Pt₈Rh₂Co [C2/m, no. 12] by DFT-r2SCAN -> size of the spin moment per cobalt atom with spin-orbit interaction included 2.30 μB, size of the spin moment per rhodium atom with spin-orbit interaction included 0.71 μB, size of the spin moment per platinum atom with spin-orbit interaction included 0.27 μB, net spin magnetisation including spin-orbit coupling 5.69 μB per formula unit